DFT results

crystal	symmetry	system	functional	remark	result
NaBa4Sb3O12	Im-3m	W on Sb's site	r2SCAN with HSE06 band edges	further charges may be stable	no-phonon line energy for hole trapping by the defect in charge state 0 3.00 eV; relaxation energy E_rel (hole capture, initial charge 0) 1.03 eV; mean phonon energy ħω for hole capture at q = 0 75 meV; lower-bound Huang-Rhys factor for capture of a hole by the defect with charge 0 13.6; classical barrier ΔE_b for non-radiative hole capture in the 0 charge state 0.95 eV; peak photon energy emitted if hole capture by the 0 charge state is radiative 1.98 eV
cesium tetrathioarsenate (Cs3AsS4)	No. 62	F substituting for S (F_{S}), 4c site at fractional coordinates (0.21, 0.25, 0.75), growth optimized for forming this defect	r2SCAN+rVV10 with HSE06 band edges	further charges may be stable	formation energy (charge +1, Fermi level at VBM) -0.98 eV; formation energy (charge 0, Fermi level at VBM) 0.85 eV; formation energy (charge -1, Fermi level at VBM) 2.57 eV
chalcopyrite MgSnAs2	-	Sn-on-Mg antisite (Sn_{Mg})	r2SCAN+rVV10 with HSE06 band edges	-	no-phonon line energy for hole trapping by the defect in charge state +1 1.04 eV; relaxation energy E_rel (hole capture, initial charge +1) 0.15 eV; mean phonon energy ħω for hole capture at q = +1 21 meV; lower-bound Huang-Rhys factor for capture of a hole by the defect with charge +1 7.3; classical barrier ΔE_b for non-radiative hole capture in the +1 charge state 1.27 eV; peak photon energy emitted if hole capture by the +1 charge state is radiative 0.89 eV
brookite titania	-	Nb substituting for Ti (Nb_{Ti})	r2SCAN with HSE06 band edges	further charges may be stable	number of unpaired electrons in the +1 charge state 0.00; number of unpaired electrons in the 0 charge state 1
Co2MnO6	No. 64	-	r2SCAN+U+rVV10	-	electron affinity E_EA of the free-standing monolayer 7.05 eV; net magnetic moment of the monolayer 3 μB per formula unit; out-of-plane distance between a layer's outermost nuclei 1.88 angstrom; repeat distance per layer in the bulk 4.44 angstrom; shortest distance between atoms in adjacent layers 2.92 angstrom
2H-YCuO2	-	(10-10) slab, top layer CuO2, then 2 Y, from the bulk band edges	DFT-HSE06	-	E_vac − E_CBM 1.82 eV
CaAl2Si2-type BaCd2As2	-	native As interstitial (As_{i}), growth conditions giving the lowest defect formation energy	r2SCAN+rVV10 with HSE06 band edges	further charges may be stable	formation energy (charge +3, Fermi level at VBM) 1.86 eV; formation energy (charge +2, Fermi level at VBM) 1.90 eV; formation energy (charge +1, Fermi level at VBM) 1.97 eV; formation energy (charge 0, Fermi level at VBM) 2.51 eV; formation energy (charge -1, Fermi level at VBM) 3.07 eV; formation energy (charge -2, Fermi level at VBM) 5.00 eV
Sr2MgZn4Sn3	No. 115	(112) slab, top layer ZnSn, then Sr2MgZn2Sn	DFT-r2SCAN	-	direction-averaged surface stress (tensile positive) 0.7 N/m
CaHI	P4/nmm	(001) surface, ending in I over Ca, from the bulk band edges	r2SCAN+rVV10	-	E_vac − E_CBM 2.82 eV
carborundum (SiC)	No. 186	La_{i} migration, 4H, triply positive	DFT-HSE06	-	migration energy for two-dimensional diffusion in the (0 0 1) plane 2.70 eV
C15 GdRh2	-	(100) slab, top layer Gd, then 2 Rh	DFT-r2SCAN	-	WF 3.07 eV
LaGa0.625Ti0.375O3	No. 62	randomly substituted solid solution	r2SCAN+U	-	V/N 12.1 Å³/atom
HgSn3SbP	P21/m	(10-1) surface, ending in Hg over Sn	r2SCAN+rVV10	-	vertical relaxation of surface mercury (negative towards the centre of the slab) -0.45 angstrom
ZrNb3O6	No. 148	(21-34) slab, top layer Zr0.5Nb0.5O2 (out of ZrNb3O6), then Zr0.5Nb2.5O4 (out of ZrNb3O6) and ZrNb3O6, from the bulk band edges	DFT-r2SCAN	-	E_vac − E_CBM 2.28 eV
SrRu3O9	No. 11	(001) slab, top layer a half-occupied layer of O, then 2 O and Ru2O	DFT-r2SCAN	-	WF 6.56 eV
HfTi4N4	No. 87	(110) slab, top layer Hf, then TiN	DFT-r2SCAN	-	WF 3.17 eV
silver metasilicate (Ag2SiO3)	No. 19	(011) slab, top layer Ag, then a half-occupied layer of Ag and O, from the bulk band edges	DFT-HSE06	-	E_vac − E_CBM 3.25 eV
LiTlHPO3	No. 5	Tl vacancy (V_{Tl})	r2SCAN+rVV10 with HSE06 band edges	further charges may be stable	E(-2/-1) - E_VBM 4.94 eV; E_CBM - E(-2/-1) 0.20 eV
Y4Ge3	No. 220	(211) slab, top layer a half-occupied layer of Y, then Y and Ge	DFT-r2SCAN	-	WF 2.95 eV
Y2NiRu	No. 123	(102) slab, top layer Y2NiRu, then Y2NiRu	DFT-r2SCAN	-	surface energy per unit area 1.50 J m⁻²
MgCu2-type HfMo2	-	Mo diffusion via vacancies, path: the easiest	r2SCAN on a learned potential's paths	-	E_m 1.31 eV
alpha-platinum(IV) oxide	No. 186	O vacancy (V_{O}), lattice site 2a (0 0 0.11), host decomposition products as atomic reservoirs	r2SCAN+rVV10 with HSE06 band edges	-	formation energy with the Fermi level at midgap 1.79 eV
rutile SnO2	P42/mnm	W on Sn's site	DD-RSH-CAM	further charges may be stable	FWHM at room temperature of the luminescence from hole capture by a centre of charge +1 0.68 eV
K3AlP2	No. 2	Al-on-P antisite (Al_{P}), Wyckoff position 2i (0.5, 0.83, 0.32), at the chemical potential limit that most favours the defect	r2SCAN+rVV10 with HSE06 band edges	-	formation energy with the Fermi level at midgap 1.79 eV
dithallium tritelluride (Tl2Te3)	No. 15	(001) slab, top layer a half-occupied layer of Te, then Te and Tl	r2SCAN+rVV10	-	surface energy γ̄ (mean of top and bottom surfaces) 0.33 J m⁻²; azimuthally averaged mean surface stress (tensile > 0) 0.3 N/m
cubic strontium disilicide	-	(110) slab, top layer a half-occupied layer of Sr, then SrSi2	DFT-r2SCAN	-	surface energy per unit area 0.85 J m⁻²
α-hydrogen iodate	-	(100) slab, top layer O, then H, I and O	r2SCAN+rVV10	-	theoretical electronic band gap of the surface 3.59 eV
Sc3Cu4Ge4	No. 71	(001) slab, top layer Sc, then 2 Cu and, on the other side, top layer ScGe2, then Sc	DFT-r2SCAN	-	surface energy γ̄ (mean of top and bottom surfaces) 1.65 J m⁻²; azimuthally averaged mean surface stress (tensile > 0) 1.6 N/m
andalusite (Al2SiO5)	-	(110) slab, top layer 2 O, then a half-occupied layer of Al2Si2O2 and O, from the bulk band edges	DFT-r2SCAN	-	E_vac − E_CBM 3.90 eV
ordered Hg0.75Zn0.25S	No. 215	Zn vacancy (V_{Zn}), growth conditions giving the lowest defect formation energy	r2SCAN+rVV10 with HSE06 band edges	further charges may be stable	formation energy with the Fermi level at midgap 1.58 eV
orthorhombic CuMgVO$_{4}$	Cmcm, no. 63	substitutional Pr on the Cu site, at the chemical potential limit most favorable to the defect	r2SCAN with HSE06 band edges	further charges may be stable	formation energy with the Fermi level at midgap 3.99 eV
HoZn2	No. 74	(011) slab, top layer HoZn, then Zn	DFT-r2SCAN	-	vertical relaxation of surface holmium (negative towards the centre of the slab) -0.04 angstrom; vertical relaxation of surface zinc (negative towards the centre of the slab) -0.22 angstrom